DFT results

Crystal; Symmetry; System; measured; Theory; Remark; Result
Cu1 W1; Cmme; -; -; DFT-LDA; -; E_form 0.23 eV per atom
griceite (lithium fluoride); -; -; a = 4.03 Å (298 K, x-ray diffraction), density 2.64 g/cm³ (single crystal, 295.4 K); r2SCAN meta-GGA; -; "cell parameter a 3.990 Å; mass density 2.712 g cm⁻³; average distance from each atom to its closest neighbor 1.995 Å; average distance from F to its 6 nearest neighbors 1.995 Å"
BSb (boron antimonide); -; neutral V_Sb in a sheet, 32-atom cell, B-rich; -; r2SCAN meta-GGA; doubtful: it includes the strain energy of another functional's geometry; formation energy E_f 2.49 eV
MgZnI4; P2/m; sheet, 1 layer; -; PBEsol+D3(BJ); -; valence band maximum below the vacuum level 6.26 eV
C1 N2 Nb2 Ta1; P3m1; -; -; RPBE; -; mean density of states in a window of roughly ±0.4 eV centred on EF 0.393 states/eV per atom
FeSi-type AuBe; -; -; -; r2SCAN+D3(BJ)-ATM; -; E_form -0.13 eV per atom
Se2 Te4 Ti3; P3m1; S_Se (site 1 of 2), 1 in 8; -; PBE+D3(BJ); -; ΔE_sub -0.43 eV
B27 titanium monosilicide (001); -; 9.9 Å film; -; MACE-MPA-0 (machine-learned potential); -; surface energy σ 2.36 J/m²
In1 N2 Sc1; P3m1; neutral V_N (next to 1 In and 3 Sc), under -1% of biaxial strain in the (0001) plane, 36-atom cell; -; revPBE; -; "total spin moment per cell 0.926 μB; maximum site-projected spin moment 0.152 μB"
Ge1 O4 Si1; P63mc; -; -; DFT (PBEsol); doubtful: it includes the strain energy of another functional's geometry; energy of mixing ΔE_mix (reference states: SiO2 and GeO2, both in space group P63/mmc) 3.903 meV per atom
Mo1 Te4 W1; Cm; two-dimensional crystal, 2 layers; -; PBE+D3(BJ); doubtful; valence band maximum below the vacuum level 4.62 eV
Ge1 In1 O7 Si1 Y1; P1; -; -; DFT (PBE); -; "mass density 4.705 g cm⁻³; average distance from each atom to its closest neighbor 1.788 Å; cell parameter a 4.865 Å; b-axis lattice constant 5.619 Å; unit-cell parameter c 5.688 Å; average distance from Y to its 6 nearest neighbors 2.291 Å"
Si7Ge; P-43m; -; -; GFN1-xTB (tight binding); -; incompressibility 82 GPa
RbMnBr3 (rubidium manganese bromide); P63/mmc; (10-10) slab, 13.2 Å film; -; DFT (PBE); -; electron affinity χ 3.43 eV
Na4MgTe2BrCl; I4mm; -; -; r2SCAN meta-GGA; -; me* 0.35 m_e
ScTe (scandium monotelluride); P63/mmc; neutral Sc_i, 32-atom cell; -; r2SCAN meta-GGA; -; mean density of states in a window of roughly ±0.4 eV centred on EF 0.711 states/eV per atom
bcc tungsten (110); -; 11.2 Å film; W (Im-3m): mean surface energy 2.9 J/m² (crystal-vapour); DFT (PBE); -; surface energy σ 3.36 J/m²
NaPb3; Pm-3m; -; band gap 0 eV (cubic, a metal, no gap); DFT (PBEsol); -; calculated electronic band gap 0.00 eV
PbSn4Te5; I4/mmm; (110) surface, 6.4 Å film; -; DFT (PBEsol); doubtful: it includes the strain energy of another functional's geometry; surface energy σ 0.16 J/m²
MnTe2 (manganese ditelluride); -; (001)-oriented slab, about 8 Å thick, with Sn for the outermost Mn; -; DFT (PBE); -; "mean density of states in a window of roughly ±0.2 eV centred on EF 0.515 states/eV per atom; spin polarization ratio near the Fermi energy 10.13 %; maximum site-projected spin moment 3.051 μB"
Ga1 H1 Si1 Sr1 (11-20); P3m1; 6.3 Å film; -; rSCAN; doubtful: the gap is so narrow that the bands may be crossed or inverted; calculated smallest valence-to-conduction band gap at the same k-point 0.611 eV
VS2; P63/mmc; sheet, 1 layer; -; DFT-LDA; -; net magnetization 0.00 μB per atom
Hg1 Mg1 S2; P3m1; -; -; MACE-MPA-0 (machine-learned potential); -; volume per atom 25.1 Å³/atom
Al1 B1 N2; P-4m2; neutral V_Al, under -1.2% of biaxial strain in the (001) plane, 64-atom cell; -; DFT (PBE); -; "calculated largest Eg near the Fermi energy 2.519 eV; calculated energy of the lowest unoccupied state relative to the highest occupied state 0.000 eV"
CdMnO2; R-3m; Al substituting for Mn, 1 in 7; -; DFT-LDA; not the ground state; "mean density of states in a window of roughly ±0.4 eV centred on EF 0.095 states/eV per atom; spin polarization ratio near the Fermi energy 1.68 %; total spin moment per cell 29.97 μB; maximum site-projected spin moment 4.689 μB"
TiCrO4; Cmmm; (010) surface, 13.0 Å film; -; DFT (PBE); -; workfunction 5.99 eV
delta′-NbN; P63/mmc; -; NbN (phase not stated): formation enthalpy -59 kcal/mol (298 K); DFT (PBE); doubtful: it includes the strain energy of another functional's geometry; E_form -1.11 eV per atom
Bi1 Pt2 Sb1 Y2; R3m; -; -; PET-OMat-S (machine-learned potential); -; "elastic modulus C44 45.06 GPa; Poisson's ratio (Hill) 0.287; polycrystalline P-wave velocity 3.948 km s⁻¹; S-wave velocity of the polycrystalline material 2.157 km s⁻¹; elastic-constant Debye temperature TD 245.5 K"
In2AlAs3; Cc; (010) surface, 6.4 Å film; -; DFT (PBE); -; valence band maximum below the vacuum level 5.06 eV
RbK5F6; C2/m; -; -; DFT (PBEsol); -; "S-wave velocity of the polycrystalline material 2.468 km s⁻¹; elastic-constant Debye temperature TD 305.2 K"
Au1 Cu1 Sn6 Zr10; P-31m; -; -; r2SCAN+rVV10+SOC; -; E_form -0.67 eV per atom
ZrTiSi4; F222; (110) surface, 4.3 Å film; -; optB88-vdW; doubtful; mean density of states in a window of roughly ±0.2 eV centred on EF 0.403 states/eV per atom